Q: What does r2SCAN with HSE06 band edges give for V_Nb in In1 Nb1 O4 (C2/m) (in the growth that favours it most)?
A: The formation energy for EF in the middle of the band gap is 6.43 eV.

Q: What does r²SCAN give for Ca1 O1 S2 V1 (C2/m)?
A: The Ca 3d partial density of states at the Fermi level per eV per Ca atom is 0.008, the V 3d partial density of states at the Fermi level per eV per V atom is 0.30, the O 2p partial density of states at the Fermi level per eV per O atom is 0.015 and the S 3p partial density of states at the Fermi level per eV per S atom is 0.16.

Q: What does r²SCAN give for Cs1 Na8 Rb3 (P3m1)?
A: The average Bader charge of Na is -0.21 e.

Task: estimate the r²SCAN result for the 193Ir Mössbauer spectrum of Ir4 Pt5 Rh4 (I4/m).
Answer: quadrupole splitting (QS) at the Ir site -0.16 mm/s, electric field gradient (EFG) Vzz at iridium nuclei -0.97 ×10²¹ V/m² and quadrupole asymmetry parameter for iridium 0.53

Task: estimate the r2SCAN+rVV10 result for the 197Au Mössbauer spectrum of Au1 Cd1 Rb1 S2 (Pcca).
Answer: quadrupole splitting (QS) at the Au site -5.96 mm/s, electric field gradient (EFG) Vzz at gold nuclei -55.5 ×10²¹ V/m² and quadrupole asymmetry parameter for gold 0.28

Task: estimate the r2SCAN+SOC result for BaNpO₄(OH)·H₂O (P1̄) (remark: The undoped crystal's own electrons and holes change the coefficient by 10 μV/K or more up to 10¹⁹ per cm³ at 900 K, and the second set's often at heavier doping and lower temperature too. Those values, of which some even have their sign reversed, hang on the gap, and on giving electrons and holes the same relaxation time. r2SCAN usually makes a gap too narrow. HSE06 gives these bands a gap of 3.18 eV; The electrons are so heavy that they may hop rather than move in bands, which the calculation assumes).
Answer: thermoelectric power of the undoped crystal along its second-best conducting axis at 900 K 805 μV/K

Task: estimate the r²SCAN result for Au1 Cu2 Ge1 S4 (I4̄2m).
Answer: magnitude of e²qQ/h at the Au site 108 MHz and highest ν_NQR(Au) 53.8 MHz

Task: estimate the r2SCAN+rVV10 result for Ag2 S1 Sn1 Te3 Zn1 (Cm).
Answer: rms displacement of Ag along the a axis at 298 K 0.203 Å, root mean square displacement (RMSD) of Ag along the crystallographic b axis at 298 K 0.190 Å, u_rms of Ag along c at 298 K 0.186 Å, rms displacement of Zn along the a axis at 298 K 0.138 Å, root mean square displacement (RMSD) of Zn along the crystallographic b axis at 298 K 0.141 Å and u_rms of Zn along c at 298 K 0.146 Å

Q: What does r²SCAN give for Ba3MgAg (Cmcm)?
A: The total magnetic moment per atom is 0.0 Bohr magnetons per atom.

Q: What does r²SCAN give for Na3Ce2MnS6 (C2/m)?
A: The ⟨V_Bader⟩(Na) is 9.4 Å3, the ⟨V_Bader⟩(Ce) is 18.9 Å3, the ⟨V_Bader⟩(Mn) is 12.5 Å3 and the ⟨V_Bader⟩(S) is 32.3 Å3.

Task: estimate the HSE06 result for Cl6 Fe1 Fr2 (Fm3̄m).
Answer: calculated E_gap 0.3 eV

Task: estimate the r²SCAN result for the 197Au Mössbauer spectrum of SrAuF6 (P-1).
Answer: quadrupole splitting (QS) at the Au site -2.38 mm/s, electric field gradient (EFG) Vzz at gold nuclei -22.4 ×10²¹ V/m² and quadrupole asymmetry parameter for gold 0.19